First-principles data

Crystal & Space group & Case & Method & DOS within ~0.2 eV of E$_{F}$ [states/eV per atom] & Degree of spin polarisation around E$_{F}$ [%] & Largest local magnetic moment (spin contribution) [μB] & Energy difference ΔE with respect to the unstrained lattice [meV/atom] & ⟨σ$_{∥}$⟩ (tension positive) [GPa] \\
\hline
Ba$_{2}$MnZn$_{2}$As$_{2}$O$_{2}$ & I4/mmm, No. 139 & (001) plane strained biaxially by +1% & r2SCAN+rVV10 & 0.053 & 45.07 & 4.190 & 1.983 & 1.654 \\